First-principles data

Within DFT (r2SCAN), the V_{O}⁰ defect (next to 1 Cr and 3 Fe) in Fe₂CrO₅ (space group C2/c) (calculated in a cell of 48 atoms) is found to have a near-Fermi-level density of states (DOS, window half-width ≈ 0.4 eV) of 0.382 states/eV per atom, a spin polarisation near the Fermi level of 2.84 %, a net spin magnetization integrated over the cell of 0.828 Bohr magnetons and a largest local spin magnetic moment μ_spin of 3.490 Bohr magnetons.
In₆HgTe₄ (space group P1̄) was studied in DFT (PBEsol), where its Debye temperature from elastic constants equals 140.7 K.
Within DFT (r2SCAN), V substituting for Cr in Cr (space group Im-3m) (1 in 32) is found to have a ΔE_sub of -0.36 eV.
Within PBEsol+DMFT, the FeCr₂S₄(010) surface (space group C2/m) (t_film = 4.7 Å) is found to have a largest long-lived d-shell local moment in the paramagnetic state of 1.847 Bohr magnetons, a maximum instantaneous local moment of a d shell of 2.569 Bohr magnetons and a quasiparticle mass enhancement of 2.750.
Within hybrid DFT (HSE06), Ba₂PoMnO₆ (space group Fm3̄m) (remark: not the ground state) is found to have a calculated widest gap in the density of states around E_F of 1.226 eV, a calculated HOMO-LUMO gap of 1.226 eV and a largest local spin magnetic moment μ_spin of 2.867 Bohr magnetons.
Within PET-OMat-S (machine-learned potential), the HfZr₂N(112̄0) surface (space group R3̄m) (t_film = 6.4 Å) is found to have a γ_surf of 1.77 J/m^2.
Within r2SCAN+rVV10, Ni substituting for Rh in La7Rh3 (space group P63mc) (1 in 12) (remark: doubtful: it includes the strain energy of another functional's geometry) is found to have a ΔE_sub of 1.09 eV.
Within optB88-vdW, the Rh₃In₄(101̄1) surface (space group R3̄m) (t_film = 11.5 Å) is found to have a near-Fermi-level density of states (DOS, window half-width ≈ 0.2 eV) of 0.634 states/eV per atom.
The V_{Ti}⁰ defect (14-fold site) in Ti₆NiAl₂ (space group P6̄2m) (calculated in a cell of 27 atoms) was studied in DFT (r2SCAN) (remark: doubtful: the result may have an error that comes from the set-up or the analysis), where its mean outward displacement of first-shell atoms from the defect site equals -0.122 angstrom.
Within hybrid DFT (HSE06), a neutral Al vacancy in Hf2PtAl2 (space group P4/mbm) (40-atom cell) is found to have a near-Fermi-level density of states (DOS, window half-width ≈ 0.4 eV) of 0.347 states/eV per atom.
Within hybrid DFT (HSE06), the (110) surface of AgZn4 (space group I4/m) (4.3 Å film) is found to have a calculated E_g of 0.00 eV.
BaSrIrAl (space group Cm) was studied in hybrid DFT (HSE06), where its near-Fermi-level density of states (DOS, window half-width ≈ 0.4 eV) equals 0.645 states/eV per atom.
NiCu₃ (space group P4/mmm) was studied in DFT (r2SCAN), where its near-Fermi-level density of states (DOS, window half-width ≈ 0.2 eV) equals 0.535 states/eV per atom and its mean carrier speed at the Fermi energy equals 5.328 10⁵ m/s.
Within WC, the (110) surface of RuPtNi2 (space group P4/mmm) (9.3 Å film) is found to have a near-Fermi-level density of states (DOS, window half-width ≈ 0.2 eV) of 1.310 states/eV per atom.
A neutral C interstitial in MgCu9In2 (space group C2/m) (36-atom cell, from the pure elements) was studied in r2SCAN-L (remark: doubtful: it includes the strain energy of another functional's geometry), where its E_f equals 2.32 eV.
Sr₈Ca (space group I4/mmm) was studied in PET-OMat-S (machine-learned potential), where its Hill shear modulus equals 5.64 GPa, its aggregate Young's modulus Y (VRH) equals 14.61 GPa, its C11 equals 23.35 GPa, its C12 equals 1.97 GPa, its C13 equals 10.50 GPa and its C33 equals 14.48 GPa.
Within DFT (r2SCAN), Nb₂CSe₂ (space group P3̄m1) (remark: doubtful: it includes the strain energy of another functional's geometry) is found to have a formation enthalpy of -0.93 eV atom⁻¹.
A (100) film of SrIr₂Si₂ (about 8 Å thick, orientation given in the ordered crystal's axes, with cobalt in place of the outermost iridium) was studied in HISS, where its calculated E_g equals 0.00 eV.
Within vdW-DF2, the Sc₆Ru₅Ag(001) surface (space group Immm) (t_film = 20.2 Å) is found to have an E_vac − E_F of 4.32 eV.
The In_{Ga}⁰ defect (site 2 of 3) in ordered In₀.₅Ga₀.₃₇₅Al₀.₁₂₅Sb (space group Cm) (32-atom supercell, referenced to the pure elements) was studied in hybrid DFT (HSE06) (remark: doubtful: it includes the strain energy of another functional's geometry), where its E_f equals -0.03 eV.
A neutral Se-on-Te antisite in Zr3SSe4Te (space group P3m1) (36-atom cell, from the pure elements) was studied in r2SCAN+D3(BJ), where its E_f equals -0.76 eV.
The Hf_{Zr} defect in ZrIr₅P (space group P4/mmm) (1-in-4 replacement) was studied in PBEsol+SOC, where its near-Fermi-level density of states (DOS, window half-width ≈ 0.4 eV) equals 0.611 states/eV per atom.
Within DFT (PBEsol), a (100) film of Rh₂CoSe₆ (about 9 Å thick, orientation given in the ordered crystal's axes, with sulfur in place of the outermost selenium) is found to have an E_vac − E_F of 5.20 eV.
The V_{Hg}⁰ defect (site 2 of 2) in CdHg₂Zn₃Se₆ (space group Pmm2) (24-atom supercell, referenced to the pure elements) was studied in PET-OMat-S (machine-learned potential), where its E_f equals 2.10 eV.